Simulation summary

InP, lanthanum-for-indium substitution (LaIn), uncharged defects at 1E20/cm3, 300 K, relaxation-time approx. by HSE06 (partly with r2SCAN force constants) + T-matrix and Boltzmann transport (remark: the same calculation in r2SCAN missed its lab check; from a small supercell, whose images affect the defect strongly) -> phonon frequency at 50% cumulative lattice thermal conductivity 1.8 THz, phonon mean free path Λ corresponding to a normalized cumulative thermal conductivity of 50% 210 nm
alpha-Ga$_{2}$O$_{3}$, arsenic-for-gallium substitution (AsGa), uncharged defects at 1E20/cm3, 300 K, relaxation-time approx. by PBEsol (partly with r2SCAN force constants) + T-matrix and Boltzmann transport (remark: the same calculation in r2SCAN missed its lab check; may not be converged in the phonon mesh) -> phonon frequency at 50% cumulative lattice thermal conductivity 2.4 THz, phonon mean free path Λ corresponding to a normalized cumulative thermal conductivity of 50% 62 nm
MgO, titanium-for-magnesium substitution (TiMg), +2 charge state, 1 × 10²⁰ defects per cm³, at 300 K within the relaxation time approximation, excluding scattering by free carriers by r2SCAN + T-matrix and Boltzmann transport (remark: this method missed its lab check on dopants that give free carriers; the defect's scattering is probably a little low) -> phonon frequency at 50% cumulative lattice thermal conductivity 5.6 THz, phonon mean free path Λ corresponding to a normalized cumulative thermal conductivity of 50% 37 nm
AlAs, zirconium-for-aluminum substitution (ZrAl), +1 charge state, 1 × 10²⁰ defects per cm³, at 300 K within the relaxation time approximation, excluding scattering by free carriers by PBEsol (partly with r2SCAN force constants) + T-matrix and Boltzmann transport (remark: the same calculation in r2SCAN missed its lab check on dopants that give free carriers; the defect's scattering is probably a little low) -> phonon frequency at 50% cumulative lattice thermal conductivity 1.6 THz, phonon mean free path Λ corresponding to a normalized cumulative thermal conductivity of 50% 110 nm
4H-SiC, gallium-for-carbon substitution (GaC), 4H structure, defects on C(h) at 1 × 10²⁰ cm⁻³, charge +1, 2 unpaired spins, phonon scattering by carriers excluded, 300 K, BTE-RTA by r2SCAN + T-matrix and Boltzmann transport (remark: this method missed its lab check on dopants that give free carriers; the defect's scattering is probably a little low; leaves out scattering by the defect's spin or reorientation) -> phonon frequency at 50% cumulative lattice thermal conductivity 2.1 THz, phonon mean free path Λ corresponding to a normalized cumulative thermal conductivity of 50% 1500 nm
beta-Si$_{3}$N$_{4}$, gallium-for-silicon substitution (GaSi), -1 charge state, 1 × 10²⁰ defects per cm³, at 300 K within the relaxation time approximation, excluding scattering by free carriers by PBEsol (partly with r2SCAN force constants) + T-matrix and Boltzmann transport (remark: the same calculation in r2SCAN missed its lab check on dopants that give free carriers; the defect's scattering is probably a little low; this method makes the pure crystal's conductivity far too high) -> phonon frequency at 50% cumulative lattice thermal conductivity 3.1 THz, phonon mean free path Λ corresponding to a normalized cumulative thermal conductivity of 50% 270 nm
GaAs, carbon-for-gallium substitution (CGa), neutral charge state, 1 unpaired electron, defect concentration 1 × 10²⁰ cm⁻³, T = 300 K, RTA by PBEsol (partly with r2SCAN force constants) + T-matrix and Boltzmann transport (remark: the same calculation in r2SCAN missed its lab check; leaves out scattering by the defect's spin or reorientation; the change in the bonds probably reaches beyond the atoms calculated; from a small supercell, whose images affect the defect strongly) -> phonon frequency at 50% cumulative lattice thermal conductivity 1.4 THz, phonon mean free path Λ corresponding to a normalized cumulative thermal conductivity of 50% 260 nm
c-BN, tin-for-boron substitution (SnB), +1 charge state, 1 × 10²⁰ defects per cm³, at 300 K within the relaxation time approximation, excluding scattering by free carriers by r2SCAN + T-matrix and Boltzmann transport (remark: this method missed its lab check on dopants that give free carriers; the defect's scattering is probably a little low) -> phonon frequency at 50% cumulative lattice thermal conductivity 12 THz, phonon mean free path Λ corresponding to a normalized cumulative thermal conductivity of 50% 82 nm